Simulation summary

LaN2OTa (Pmc2_1) was studied in GGA-PBEsol (remark: without LO-TO splitting), where its highest Γ-point phonon frequency equals 910 cm-1.